DFT results

formula, space group, theory, result
C₁₂H₁₄FeN₂O₂S₂, "P-1, #2", r²SCAN+rVV10, electron effective mass at 7° from the b axis 5.4 m_e; conduction-band effective mass 5° off the bc-plane normal 7.2 m_e
Sr₂Pd₃AuAl₄, "P-4m2, #115", r2SCAN meta-GGA, strontium 4d density of states at the Fermi energy per eV per strontium atom 0.56; palladium 4d density of states at the Fermi energy per eV per palladium atom 0.21; gold 5d density of states at the Fermi energy per eV per gold atom 0.10; aluminum 3p density of states at the Fermi energy per eV per aluminum atom 0.63